Calculations on the band of the antisymmetric N-H stretch of NH2 bonded to Hf (one mode per cell) at the reacting site before the step N-Hf(NH2)(NEtMe)2* + NH3 → N-Hf(NH2)2(NEtMe)* + HNEtMe (earlier: Hf(NEtMe)4 binds at N-H and loses NEtMe as HNEtMe, then NH3 replaces the grafted group's NEtMe with NH2, releasing HNEtMe) on (0001) face of beta-Si3N4 carrying 6.0 NH2 sites and 6.0 NH sites per nm² (cell area 1.5 nm²) with rev-vdW-DF2 (remark: not checked against measurements) yield an infrared intensity per cell for polarization perpendicular to the surface of 0.0 km/mol. Calculations on the reaction O-H* + O-Ti(OiPr)3* → (O)2Ti(OiPr)2* + iPrOH (later ligand exchange; following O-H* + Ti(OiPr)4 → O-Ti(OiPr)3* + iPrOH; the grafted Ti is bonded to two O and one OH of the surface) on hydroxylated monoclinic HfO2(001), with 7.6 bridging OH per nm² (1.06 nm² cell) with rev-vdW-DF2//r2SCAN+rVV10 (remark: not checked against measurements) yield a reaction energy to the separated products of 1.54 eV, a reaction energy to separated products at the most favourable site found of 0.97 eV, a ΔE_rxn to the adsorbed products, prior to product desorption of 0.25 eV and an energy cost of releasing the product molecule from the surface into the gas phase of 1.28 eV. With r2SCAN meta-GGA, we obtain for the Zn_Al–Vac_Al pair in 2H-AlN (lowest-energy structure taken separately for each charge) (remark: the spin is unsure; the pair may not be bound; its two charges lie on unlike sites or axes; not checked against measurements) a charge-state transition level (-/2-) referenced to the VBM of 1.84 eV, a ∂(ε(-1/-2) − E_VBM)/∂P of 5 meV/GPa and a pressure coefficient of EC − ε(-1/-2) of 37 meV/GPa. With HSE06 hybrid DFT, we obtain for N on B's site in BN in F-43m (charge +1, spin 1/2, about C3v symmetry, nucleus: N with 3 N at 1.46 Å, part of the defect, 2.03 Å from the atom with the most spin) an isotropic ¹⁴N hfcc of 129 MHz, an axial part b of the ¹⁴N hyperfine interaction (A∥ = a_iso + 2b) of 19.0 MHz, an e²Qq/h (¹⁴N) of -7.29 MHz, a η_EFG of 0.00, a site spin magnetisation (Voronoi-cell integration) of 0.305 electrons and a s-orbital spin population in the atom's PAW sphere of 0.042 electrons. With r2SCAN meta-GGA, we obtain for an In atom (bonded to 6 O; to 5 O without the defect; 2.59 Å from the defect) at interstitial H (charge -1; as a hydroxyl; nearest metals Ga at 2.4 Å, In at 2.6 Å, Ga at 2.8 Å, In at 3.0 Å and In at 3.1 Å) in amorphous In-Ga-O with In:Ga = 2:1 (remark: such values missed their lab check, which had only other elements; a learned potential made the glass; metals trap two of the electrons, and in HSE06 such forms are almost never as stable as charge +1; the sign means little, as η is near 1) a ¹¹⁵In quadrupole coupling C_Q (eQV_zz/h) of 171 MHz and a quadrupolar asymmetry of 0.96. Calculations on Pt diffusion by exchange with a vacancy in hexagonal CMo in P-6m2 (substitutional on the Mo site, paired with V_Mo) with r2SCAN meta-GGA yield a platinum Bader net charge in the minimum-energy state of 0.13 e, a Pt magnetic moment in the lowest-energy configuration of 0 Bohr magnetons, a ΔV_rel (ground state) of -1.4 Å³ and a d_min(Pt-C) in the lowest-energy configuration of 2.17 Å. With PBEsol on HSE06 geometries, we obtain for the C_O–Cu_i pair in α-Al2O3 (charge +1, spin 1, about C1 symmetry, nucleus: O with 4 Al at 1.92 to 2.07 Å and 1 Cu at 2.10 Å, 2.8 Å from the atom with the most spin) an isotropic ¹⁷O HFCC of -17.9 MHz, an A_dip(¹⁷O) (A∥ = A_iso + 2A_dip) of -4.81 MHz, an e²qQ/h for ¹⁷O of 1.66 MHz and a site spin magnetisation (Voronoi-cell integration) of 0.058 electrons. Calculations on Ta(NtBu)(NEt2)3 adsorbed on hydroxylated rutile SnO2(110), with 4.7 terminal OH and 4.7 bridging OH per nm² (adsorbed as the whole molecule, 0.58 per square nanometre) with rev-vdW-DF2//r2SCAN+rVV10 (remark: not checked against measurements; the gap nearly closes, so it's sensitive to the cell and method; depends on the slab's thickness; at best metastable, as a reacted form is lower in r2SCAN+rVV10) yield an adsorption energy (negative if bound) of -0.98 eV. With DD-PBE0 on HSE06 geometries, we obtain for the Mg_Si–Si_C pair in 4H-CSi in P6_3mc (4H polytype, charge +1, spin 1/2, on the hexagonal site of Si and the quasi-cubic site of C, about Cs symmetry, nucleus: Si with 3 Si at 2.30 to 2.47 Å, 2 C at 2.31 to 2.33 Å and 1 Mg at 2.46 Å, part of the defect and with the most spin) (remark: this charge is never the stable one; the isotropic part lacks core polarization) a ²⁹Si isotropic hyperfine coupling constant of 45.6 MHz and a ²⁹Si anisotropic hyperfine parameter b (with A∥ = a + 2b) of -21.4 MHz. With harmonic transition-state theory on rev-vdW-DF2, we obtain for the surface reaction SiCl3I_ads → SiCl2I_ads + Cl_ads on CoSi2(110), Co/Si termination (remark: this method missed its lab check on barriers; a lower path, on which other bonds change too, may exist) a log10 of the rate constant of the forward reaction in s⁻¹ at 200 °C of 5.5, a log10 of the rate constant of the forward reaction in s⁻¹ at 300 °C of 6.9, a log10 of the rate constant of the forward reaction in s⁻¹ at 400 °C of 7.9, a base-10 logarithm of the per-site reverse rate constant in s⁻¹ at 300 °C and unit coverages of -4.0 and a log10 of the reactive sticking coefficient at 300 °C of -4.0. Calculations on the reaction RhF6* → RhF5* + F* on Rh(111) precovered with 6.0 NH per nm² (1.01 nm² cell) with harmonic transition-state theory on RPBE//rev-vdW-DF2 (remark: the layer rearranges into a higher form than its reference, and a lower one may exist; may be too fast, as any rise to the separated fragments isn't counted) yield a log10 of the rate constant of the forward reaction in s⁻¹ at 200 °C of 2.0, a log10 of the rate constant of the forward reaction in s⁻¹ at 300 °C of 3.8 and a log10 of the rate constant of the forward reaction in s⁻¹ at 400 °C of 5.1. With r2SCAN meta-GGA, we obtain for F on O's site in amorphous In-Ga-Zn oxide (In:Ga:Zn = 1:2:1) (at an O site originally bonded to Ga at 1.84 Å, Zn at 1.92 Å, In at 2.10 Å, Fermi level at the conduction band minimum, against ½F2 and ½O2) (remark: a learned potential made the glass; not checked against measurements; one site in one model; includes a lasting rearrangement of the glass) a formation energy in charge state +1 of -0.97 eV.